Ni2Al3 [P-3m1], interstitial Si
functional: PBEsol
remark: not checked against measurements
relative formation energy of Si (most stable site = 0) under extreme Ni-rich conditions, at which a native defect forms at no energy cost: 1.55 eV
relative formation energy of Si (most stable site = 0) under extreme Al-rich conditions, at which a native defect forms at no energy cost: 0.97 eV
formation energy relative to the most stable Si site, at the midpoint of the chemical potential range: 1.25 eV

Al-Nb compound Al$_{3}$Nb [I4/mmm], Al-site Si, the 2b Al site, D022 structure
functional: r2SCAN
remark: not checked against measurements
relative formation energy of Si (most stable site = 0) under extreme Al-rich conditions, at which a native defect forms at no energy cost: 0.04 eV
relative formation energy of Si (most stable site = 0) under extreme Nb-rich conditions, at which a native defect forms at no energy cost: 0.04 eV
formation energy relative to the most stable Si site, at the midpoint of the chemical potential range: 0.04 eV

Mo-Al compound Mo$_{3}$Al [Pm$\bar{3}$n], Mo-site Si
functional: r2SCAN
remark: not checked against measurements
relative formation energy of Si (most stable site = 0) under extreme Mo-rich conditions, at which a native defect forms at no energy cost: 3.41 eV
relative formation energy of Si (most stable site = 0) under extreme Al-rich conditions, at which a native defect forms at no energy cost: 0.65 eV
formation energy relative to the most stable Si site, at the midpoint of the chemical potential range: 2.03 eV

Cu-Al compound CuAl [C2/m], Cu-site Si, the 2a Cu site, cell with β = 125°
functional: r2SCAN
remark: not checked against measurements
relative formation energy of Si (most stable site = 0) under extreme Cu-rich conditions, at which a native defect forms at no energy cost: 0.73 eV
relative formation energy of Si (most stable site = 0) under extreme Al-rich conditions, at which a native defect forms at no energy cost: 0.00 eV
formation energy relative to the most stable Si site, at the midpoint of the chemical potential range: 0.28 eV

Al3Ti [I4/mmm], Si on Al's site, the 4d Al site, D022 structure
functional: r2SCAN
remark: not checked against measurements
relative formation energy of Si (most stable site = 0) under extreme Al-rich conditions, at which a native defect forms at no energy cost: 0.07 eV
relative formation energy of Si (most stable site = 0) under extreme Ti-rich conditions, at which a native defect forms at no energy cost: 0.07 eV
formation energy relative to the most stable Si site, at the midpoint of the chemical potential range: 0.07 eV